Calculated properties

- monoclinic Br₂GeITl (space group Cm): DFT-HSE06 calculated E_gap 1.08 eV